CsBiSSe (R3m), -1.6% biaxial strain in the (0001) plane
functional: DFT (r2SCAN)
E_strained − E_unstrained: 3.538 meV per atom
mean in-plane stress σ_∥ (positive = tensile): -1.116 GPa

Ag₅Al₄ (P1̄, triclinic), ε_[001] = -0.75%, uniaxial
functional: AM05
density of states N(E) averaged over approximately E_F ± 0.2 eV: 0.206 states/eV per atom